Computed values

- amorphous Ga-Zn-O with Ga:Zn = 2:1, O atom (neighbours Ga at 1.85 Å (which has 4 O), Ga at 1.86 Å (4 O), Ga at 1.98 Å (4 O)), defect-free, quenched sample 7, 1 eV broadening, energy scale calibrated to ZnO's measured peak: r²SCAN with a full core hole (remark: such values missed their lab check; a learned potential made the glass) onset of the O K-edge absorption (where the cross-section reaches 0.25 Mb) 532.91 eV, centroid of the O K-edge absorption (over 528 to 548 eV) 538.73 eV, peak energy of the O K-edge absorption (1st of 3 peaks) 534.8 eV, peak energy of the O K-edge absorption (2nd of 3 peaks) 538.6 eV, peak energy of the O K-edge absorption (3rd of 3 peaks) 545.0 eV
- Ir(111) surface with a 1/4 ML (2×2) oxygen overlayer in fcc hollow sites, Br atom (bonded to 3 Ir of the surface; Br-surface Ir 2.60 to 2.62 Å) of reacted SiBr4 (split into Br2Si (on Ir and O) and 2 × Br (on Ir)), coverage 0.98 per nm²: r²SCAN on r²SCAN+rVV10 geometries (remark: other products may be lower) Bader charge of Br (ground state) -0.17 e, Bader charge of Br (with the core hole, counting its charge) 0.12 e, adsorbate's gain of Bader electrons with the core hole (which overstates the charge transfer) 0.77
- post-reaction complex of the ligand exchange SiH(OCH3)3 + AlH3 → SiH2(OCH3)2 + AlH2(CH3O) in the gas phase, singlet: PBE0-D3(BJ)//ωB97X-D3(BJ) (remark: not checked against measurements) enthalpy at 298 K relative to the separated reactants -126.1 kJ/mol
- 4H-SiC, vanadium at the Si position neighboring P at the C position, 4H polytype, charge 0, spin 1, on the quasi-cubic site of C and the quasi-cubic site of Si, about C3v symmetry, nucleus: C with 3 Si at 1.84 Å and 1 V at 1.99 Å, 1.99 Å from the atom with the most spin, mean of 3 alike: r²SCAN on HSE06 geometries net spin on the atom (in its Voronoi cell) 0.007 electrons
- Co1 Si1 in P2_13, randomly distributed O interstitials, 12.0 per 100 lattice sites, begun with parallel moments, atoms at rest, averaged over directions, two spin channels in parallel: PBEsol + Kubo-Greenwood (remark: not checked against measurements; spin mixing could raise it; unreliable and perhaps mostly an artifact, as the method gives even the perfect crystal a sizable resistivity; the host has few or slow carriers, so it may be off severalfold; functionals differ widely on it; a cell changed shape, which a film might not allow; not fully relaxed) residual resistivity 348 μΩ cm, residual resistivity per defect concentration 29 μΩ cm per % of sites
- O_i point defect near the interface of a-Al2O3 on a-InGaZnO4, 1.5 Å into the amorphous InGaZnO4 from interface 2, bonded to 1 In + 2 O at charge +2, bonded to 1 Al + 1 Ga + 1 In + 1 Zn at charge -2: HISS (remark: one site in one model; includes a wider rearrangement of the stack; not converged with the cell's size; its depth differs with its charge; the same calculation in HSE06 missed its lab check) transition level above valence band of amorphous InGaZnO4 (+1/-2) 2.12 eV
- CuI/θ-CuAl2(001) (Al termination, CH3CH(CH2)CH3 precoverage 3.4 nm⁻²), 1.46 nm² cell: RPBE//rev-vdW-DF2 (remark: the same calculation in rev-vdW-DF2 missed its lab check on clean surfaces; the surface itself rearranges) adsorption energy (negative if bound) -2.11 eV, change in adsorption energy from the clean surface (positive if weaker) 0.44 eV
- amorphous In-Ga-O with In:Ga = 3:1, H on metal at an O vacancy holding two H (charge 0): HSE06 on r²SCAN geometries (remark: such values missed their lab check, which had only other elements; a learned potential made the glass) size of the quadrupole coupling C_Q of ²H (mean over 16 sites) 0.071 MHz, size of the quadrupole coupling C_Q of ²H (lowest of 16 sites) 0.033 MHz, size of the quadrupole coupling C_Q of ²H (highest of 16 sites) 0.108 MHz, scatter (1σ) of the size of the quadrupole coupling C_Q of ²H (over 16 sites) 0.021 MHz, size of the quadrupole coupling C_Q of ²H (mean over the 6 sites where it's bonded to 2 In) 0.060 MHz, size of the quadrupole coupling C_Q of ²H (mean over the 7 sites where it's bonded to 1 In and 1 Ga) 0.084 MHz
- oxidation of the Si-H bond of Si(SiH3)2F-H by peracetic acid in HF-containing aqueous solution, Si(SiH3)2F-H modelling Si, 3 further explicit waters, etchant at 1 mol/L, its parts already together, multistep oxidation: ωB97M-V/SMD//B3LYP-D4 (remark: this method missed its lab check) gas-phase electronic part of the Gibbs energy barrier at 25 °C 38.7 kJ/mol, continuum solvation part of the Gibbs energy barrier at 25 °C 4.7 kJ/mol, zero-point part of the Gibbs energy barrier at 25 °C -0.7 kJ/mol, thermal enthalpy part of the Gibbs energy barrier at 25 °C -1.7 kJ/mol, entropic (-TΔS) part of the Gibbs energy barrier at 25 °C 58.1 kJ/mol
- β-Si3N4(0001) with 6.0 NH2/nm² and 6.0 NH/nm², band of the antisymmetric N-H stretch of weakly hydrogen-bonded NH2 bonded to Si (one mode per cell) at the reacting site after the step N-H* + N-HfCl3* → (N)2HfCl2* + HCl (earlier: HfCl4 binds at N-H and loses Cl as HCl), 1.5 nm² cell: r²SCAN+rVV10 (remark: not checked against measurements; the product may have lower forms) infrared intensity (per cell, field normal to the surface) 4.8 km/mol
- zincblende InP, P–C complex (P_In–C_P), in its lowest form at each charge: r²SCAN lowest principal value of the elastic dipole (positive if it expands the crystal) (charge 0) -17.1 eV, middle principal value of the elastic dipole (positive if it expands the crystal) (charge 0) -14.1 eV, highest principal value of the elastic dipole (positive if it expands the crystal) (charge 0) -14.1 eV
- amorphous In-Ga-Zn-O (In:Ga:Zn = 1:2:1), In atom (bonded to 5 O; 3.98 Å from the defect) at an O vacancy with one H 3.9 Å away (charge -1; as H on metal; the missing O was bonded to 2 Ga and 1 Zn; the metals nearest to the vacant site are Ga at 1.3 Å, Ga at 2.1 Å, In at 2.1 Å, Ga at 3.3 Å and Ga at 3.4 Å): r²SCAN (remark: not checked against measurements; a learned potential made the glass; metals trap two of the electrons, and in HSE06 such forms are almost never as stable as charge +1; without the cell's charged background, about 0.2 eV higher per unit of positive charge; with the core hole its sign may differ) initial-state In 1s binding-energy shift (relative to its element's mean in the defect-free film) 0.07 eV, initial-state In 1s binding-energy shift (relative to the same atom without the defect) -0.01 eV
- H2 adsorbate on the RhAl(110) slab with mixed Al–Rh termination and a pre-existing I adlayer of 4.9 atoms/nm², 1.01 nm² cell: optB88-vdW//rev-vdW-DF2 (remark: a rough estimate, and no saddle) energy to press the molecule through the layer, relative to the gas 0.40 eV
- amorphous Ta2O5 network, reaction Ta-O + HBr → Ta-Br + H-O of one molecule with one Ta-O bond, at one 1.9 Å bond picked as typical, with the attacked Ta bonded to 6 O, and the leaving O to 3 Ta at angles of 125° and 140° to the bond: r²SCAN on r²SCAN+rVV10 geometries (remark: the same calculation in r2SCAN+rVV10 missed its lab check on reaction energies; a learned potential made the glass; other bonds change too; the search is unsure in glasses with a metal; the molecule splits at another bond first; the attacked bond doesn't fully break) reaction energy (from the free gas and the empty glass, negative if favourable) 2.75 eV
- the gas-phase ligand exchange ScHCl2 + AlH3 → ScH2Cl + AlH2Cl: r²SCAN-D4//ωB97X-D3(BJ) (remark: not checked against measurements) reaction enthalpy at 298 K 67.9 kJ/mol
- gaseous RuCl3Br, name: bromotrichlororuthenium: G0W0@ωB97X-D3(BJ)//ωB97X-D3(BJ) (remark: not checked against measurements; a ground state's spin is unsure) binding energy of occupied level 1 (counted from the highest, with levels of like energy grouped) 9.8 eV, binding energy of occupied level 2 (counted from the highest, with levels of like energy grouped) 11.4 eV, binding energy of occupied level 3 (counted from the highest, with levels of like energy grouped) 11.9 eV, binding energy of occupied level 4 (counted from the highest, with levels of like energy grouped) 12.7 eV, binding energy of occupied level 5 (counted from the highest, with levels of like energy grouped) 13.4 eV, binding energy of occupied level 6 (counted from the highest, with levels of like energy grouped) 14.1 eV
- AlN(10-10) passivated with one NH2 group on every outermost Al and one H atom on every outermost N, band of the N-H stretch of hydrogen-bonded NH2 bonded to Al (one mode per cell) at the reacting site after the step N-H* + HfCl4 → N-HfCl3* + HCl, 0.9 nm² cell: r²SCAN+rVV10 (remark: not checked against measurements; noisy force constants; the product may have lower forms) infrared intensity (per cell, field normal to the surface) 0.8 km/mol
- bulk solid ZnF2 in P42/mnm, etch reaction ZnF2(s) + 2 PMe3(g) → ZnF2(PMe3)2(g): ωB97M-V//r²SCAN+rVV10 (remark: only r2SCAN+rVV10 has a lab check's verdict) overall reaction energy per atom removed 0.89 eV
- amorphous In-Ga-Zn-O (In:Ga:Zn = 3:1:1), O atom (bonded to 2 In and 1 Ga; to 3 In and 1 Ga without the defect; 3.05 Å from the defect) at an O vacancy (charge +2; the missing O was bonded to 1 In and 2 Ga; nearest metals Ga at 2.1 Å, Ga at 2.2 Å, In at 2.8 Å, In at 3.4 Å and In at 3.5 Å): LAK on r²SCAN geometries (remark: such values missed their lab check; a learned potential made the glass) quadrupole coupling C_Q of ¹⁷O 3.51 MHz
- CoSi2(111) (Si/Co/Si trilayer termination) + 12.8 Cl/nm² (adsorbed on the bare surface), removal of one surface atom as Co(g), 1.10 nm² cell: rev-vdW-DF2//r²SCAN+rVV10 (remark: not checked against measurements; a rebuilt layer, which a real surface needn't reach; an upper bound) removal energy (at the easiest site found, with any ligands taken from the surface) 6.46 eV
- monoclinic HfO2, Zr–N complex (Zr_Hf–N_O), charge +2, spin 1/2, on the O site with 3 Hf at a mean 2.08 Å, about C1 symmetry, nucleus: N with 1 O at 1.38 Å, 1 Zr at 2.15 Å and 1 Hf at 2.24 Å, part of the defect and with the most spin: r²SCAN on HSE06 geometries (remark: in a test radical the isotropic part was over 25% off the all-electron value) isotropic ¹⁴N hyperfine coupling a 58.8 MHz, axial ¹⁴N hyperfine coupling b (A∥ = a + 2b) 40.3 MHz
- monoclinic ZrO2 in P21/c, N on O's site next to N on O's site, charge +1, spin 1/2, on the O site with 3 Zr at a mean 2.09 Å and the O site with 3 Zr at a mean 2.09 Å, about C1 symmetry, nucleus: O with 3 Zr at 2.06 to 2.12 Å, 2.74 Å from the atom with the most spin: DD-PBE0 on HSE06 geometries isotropic ¹⁷O hyperfine coupling a -6.03 MHz, axial ¹⁷O hyperfine coupling b (A∥ = a + 2b) -3.06 MHz, quadrupole coupling eQVzz/h of ¹⁷O -0.82 MHz, net spin on the atom (in its Voronoi cell) 0.018 electrons
- pristine (110) facet of W, ordered monolayer of the phosphonic acid C11H26NO3P (R-PO(OH)2 → RPO3H* + ½ H2, R = 11-aminoundecyl): rev-vdW-DF2 (remark: this kind of calculation missed its lab check) packing density with the lowest energy per molecule (out of 3.54, 4.04 and 4.72) 4.72 molecules/nm²
- monoclinic Ga2O3, Fe–Ca complex (Fe_Ga–Ca_Ga), charge -1, spin 5/2, on the Ga site with 6 O at a mean 2.00 Å and the Ga site with 6 O at a mean 2.00 Å, about C1 symmetry, nucleus: O with 1 Ga at 1.80 Å, 1 Fe at 1.88 Å and 1 Ca at 2.21 Å, 1.88 Å from the atom with the most spin: DD-PBE0 on HSE06 geometries isotropic ¹⁷O hyperfine coupling a -15.5 MHz, axial ¹⁷O hyperfine coupling b (A∥ = a + 2b) -1.96 MHz, quadrupole coupling eQVzz/h of ¹⁷O -4.43 MHz, net spin on the atom (in its Voronoi cell) 0.186 electrons
- HCOOH* → CHOH* + O* on Mo(321) precovered with 10.8 F/nm², 1.11 nm² cell: r²SCAN+rVV10//rev-vdW-DF2 (remark: the same calculation in rev-vdW-DF2 missed its lab check on clean surfaces' barriers; any barrier to entering the layer is left out) energy of the transition state relative to the gas-phase reactant -0.51 eV
- vapor-phase conversion of W(CH3)6 and AlH3 into WH(CH3)5 and AlH2(CH3) by exchange of ligands: PW6B95-D3(BJ)//ωB97X-D3(BJ) (ωB97X-V for some structures) (remark: not checked against measurements) transition-state enthalpy at 298 K (relative to the separated reactants, singlet path, step 1 of 2) -25.2 kJ/mol
- amorphous In-Ga-Zn-O (In:Ga:Zn = 1:4:1), O atom (bonded to 1 In, 1 Ga and 1 Zn; 2.78 Å from the defect) at interstitial H (charge -1; as H on metal; nearest metals Ga at 1.6 Å, Zn at 2.4 Å, Ga at 2.8 Å, Zn at 2.9 Å and Ga at 3.0 Å): r²SCAN (remark: not checked against measurements; a learned potential made the glass; usually not the lowest form at this charge; without the cell's charged background, about 0.2 eV higher per unit of positive charge; with the core hole its sign may differ) initial-state O 1s binding-energy shift (relative to its element's mean in the defect-free film) -0.33 eV, initial-state O 1s binding-energy shift (relative to the same atom without the defect) -0.24 eV
- a rearranged form of fluorinated wurtzite ZnO(10-10), with F, after adsorbing 3.0 HF per nm², 1.34 nm² cell: RPBE//r²SCAN+rVV10 (remark: a rebuilt layer, which a real surface needn't reach) shift of the vacuum level from the unmodified surface (against the potential deep in the slab) -0.53 eV
- B-O bond of B(OH)F-OSi(OH)3 (model cluster of borosilicate glass) cleaved in water by HF with added H3PO4, 3 further explicit waters, etchant at 1 mol/L, its parts already together, an alternative to the lowest path found, associative path: LC-ωPBE-D3(BJ)/SMD//B3LYP-D4 (remark: this method missed its lab check; rough, as a constrained structure stands in for a saddle) Gibbs energy barrier at 25 °C (largest rise from the reactants or any minimum reached first) 53.4 kJ/mol
- amorphous HfO2 on an amorphous InGaZnO4 substrate, O atom (bonded to 1 H at 0.96 Å, 1 Zn at 2.15 Å and 2 In at 2.24 to 2.35 Å; bonded to the added H; 4.9 Å into the amorphous InGaZnO4 from the interface) at a Ga vacancy with added 2 H (charge -1; 4.0 Å into the amorphous InGaZnO4 from the interface) in a stack: PBEsol ΔSCF on HSE06 geometries (remark: atoms' shifts narrowly missed their lab check; one small model of the interface; includes a wider rearrangement of the stack; the passivant doesn't stay bonded at the defect) core-level O 1s binding-energy shift (relative to the mean line inside the amorphous InGaZnO4 without the defect) 1.54 eV, initial-state part of the O 1s shift (relative to the mean line inside the amorphous InGaZnO4 without the defect) 0.84 eV, final-state (screening) part of the O 1s shift (relative to the mean line inside the amorphous InGaZnO4 without the defect) 0.70 eV
- RuO3(OH)* on Al/Ru-terminated RuAl(110): RPBE//rev-vdW-DF2 (remark: the same calculation in rev-vdW-DF2 missed its lab check) formation energy (against Ru(s), H2O(g) and H2(g)) 1.63 eV
- 4-atom Mg cluster on the Ru(0001) surface, lowest form found, unreacted with the surface: RPBE (remark: the same calculation in r2SCAN+rVV10 missed its lab check) binding energy per atom against isolated adatoms (positive if bound) -0.07 eV, energy per atom relative to the bulk metal -0.57 eV, binding energy per atom against free atoms (positive if bound) 1.91 eV, energy to split into adsorbed clusters of 2 and 2 atoms -0.14 eV